Computed values

Calculations on a (010)-oriented ErNa3Cl6 surface (space group P2_1/c) (3.6 Å thin film) with HSE yield a calculated energy gap of 3.5 eV.
Calculations on a nanosheet of HPbOI (space group C2/m) (N = 2 layers) with HISS yield a calculated energy gap of 3.2 eV.
With HSE, we obtain for the (100) surface of V2GeO6 (space group C2/m) (13.8 Å film) (remark: doubtful) a calculated energy gap of 0.2 eV.
With r²SCAN, we obtain for LiCuZnHfS4 (space group P222) a calculated energy gap of 1.6 eV.
Calculations on a (110)-oriented SnNiPdTi surface (space group F-43m) (11.0 Å thin film) with DFT-LDA yield a calculated energy gap of 0.0 eV.
Calculations on a (001)-oriented Sn6Rh4La surface (space group I-42m) (4.8 Å thin film) with r²SCAN yield a calculated energy gap of 0.0 eV.
With HSE, we obtain for Y5SbBi4 (space group Immm) a calculated energy gap of 0.0 eV.
With HSE, we obtain for a (11-20)-oriented PbRaTeO6 surface (space group P312) (8.3 Å thin film) a calculated energy gap of 3.1 eV.
With r2SCAN50, we obtain for HgCu2SiS2Te2 (space group Fmm2) a calculated energy gap of 3.1 eV.
With r2SCAN+D3(BJ), we obtain for a nanosheet of Po3Bi2 (space group R-3m) (N = 3 layers) a calculated energy gap of 0.3 eV.
Calculations on a thin film exposing the (10-10) face of Al3IrCa3Si2 (slab thickness of about 12 Å, surface indexed in the ordered cell) with HSEsol+SOC yield a calculated energy gap of 0.0 eV.
Calculations on a (001)-oriented thallium metaphosphate surface (space group P2_1/c) (12.1 Å thin film) with r2SCAN+rVV10 yield a calculated energy gap of 4.4 eV.
With HISS, we obtain for a (010)-oriented CdMgSSe surface (space group Pmc2_1) (21.5 Å thin film) a calculated energy gap of 3.1 eV.
With vdW-DF-cx, we obtain for a (110)-oriented ZnNiHfMg surface (space group F-43m) (6.7 Å thin film) a calculated energy gap of 0.0 eV.
With HSE03, we obtain for the (010) surface of Pb4SnSTe4 (space group Cm) (4.6 Å film) a calculated energy gap of 1.5 eV.
Calculations on ordered Ag3In0.5Al0.5 (space group R-3) with HSE yield a calculated energy gap of 0.0 eV.